DFT results

Compound; System; Method; Antimony 5p content of the orbital containing the added electron in the relaxed negative ion [%]; Chlorine 3p content of the orbital containing the added electron in the relaxed negative ion [%]; Excess-electron orbital RMS radius (optimised anion) [Å]
gaseous Sb(tBu)Cl2; name: (tert-butyl)dichloroantimony; ωB97M-V//ωB97X-D3(BJ); 79; 17; 2.0